1. FePd3Pt12 (P4/mmm, tetragonal): DFT-r2SCAN net magnetic moment μ 0.46 μB/atom